## hydroxylated monoclinic HfO2(-111), with 2.3 terminal OH, 2.3 bridging OH and 2.3 H2O per nm², reaction O-H* + ZrCp(NMe2)3 → O-Zr(C5H5)(NMe2)2* + HNMe2 (first ligand exchange), 1.31 nm² cell
HSE06-D3(BJ)//r²SCAN+rVV10 results
remark: not checked against measurements; includes a rearrangement after desorption
E_des (product): -0.42 eV

## mono-F-terminated Si(111), one F per top-layer Si, etch step (*Si)SiF3 + Cl(g) → *Si• + SiClF3(g) (Cl• breaking the last Si-Si back bond; once the site has reacted with 2 F2), surface unit cell of 1.15 nm²
RPBE//r²SCAN+rVV10 results
remark: not checked against measurements; an adsorbed atom starts beneath the surface; its electronic state is in doubt
reaction energy of the product desorption step: -0.28 eV

## hydroxylated α-cristobalite SiO2(101) (single silanols, 4.9 OH/nm²), reaction Ga-O-H* + SiH(NMe2)3 → Ga-O-SiH(NMe2)2* + HNMe2 (next cycle's ligand exchange; following O-H* + GaMe3 → O-GaMe2* + CH4 and then O-GaMe2* + H2O → O-GaMe(OH)* + CH4 and then O-GaMe(OH)* + H2O → O-Ga(OH)2* + CH4; the grafted Ga is bonded to one O and one OH of the surface), 1.63 nm² surface cell
HSE06-D3(BJ)//r²SCAN+rVV10 with a ωB97M-V cluster correction results
remark: not checked against measurements; includes a rearrangement after desorption; the by-product is still bonded; the starting surface has a lower form
energy cost of releasing the product molecule from the surface into the gas phase: -0.38 eV

## mono-H-terminated Ge(111), one H per top-layer Ge, etch step (*Ge)SiBr3 + Br(g) → *Ge• + SiBr4(g) (Br• breaking the last Si-Ge back bond, from the Si side), surface unit cell of 1.25 nm²
RPBE//r²SCAN+rVV10 results
remark: not checked against measurements; its electronic state is in doubt
reaction energy of the product desorption step: -0.22 eV